Computed values

r2SCAN+rVV10 run on KInS₄H₄ (space group I4̄) finished: magnetic moment = 0.0 μB per atom
HSE06 run on GaZnMgS₃Cl (space group P2₁/c) finished: magnetic moment = 0.0 μB per atom
r2SCAN+rVV10 run on MgAg₂GeTe₄ (space group I4̄2m) finished: magnetic moment = 0.0 μB per atom
rev-vdW-DF2 run on ReBiO₅ (space group P1̄) finished: magnetic moment = 0.0 μB per atom